First-principles data

InGa2Sb3 in C2221
functional: r2SCAN+rVV10
computed band gap: 0.18 eV

Bi2GeIn2 in C2/m, on the lattice of In2SnBi2
functional: HSE06
computed band gap: 0.00 eV

AlGa3S4 in C2
functional: PBEsol
computed band gap: 1.45 eV

Pb5Si2C in Cmm2
functional: LDA
computed band gap: 0.00 eV